Computed values

Formula	Space group	Case	Theory	Remark	Conduction band minimum below the vacuum level [eV]
CdSn5O6	#6	sheet, 1 layer thick	r2SCAN+D3(BJ)	doubtful	3.27